crystal  symmetry  system  method  result
Sn₃ZrS₈  R3̄m, #166  ε_biax = -1.5% in the (0001) plane  PBEsol  a 7.209 Å; c lattice constant 18.01 Å; mass per unit volume 4.326 g cm⁻³; average nearest-neighbour interatomic distance 2.559 Å; shortest Zr nearest-neighbour distance 2.572 Å; longest Zr bond length in the first coordination shell 2.572 Å
ZnNiMg  Imma, #74  -  PBEsol  a 4.914 Å; cell length b 5.068 Å; c lattice constant 6.773 Å; mass per unit volume 5.842 g cm⁻³; average nearest-neighbour interatomic distance 2.559 Å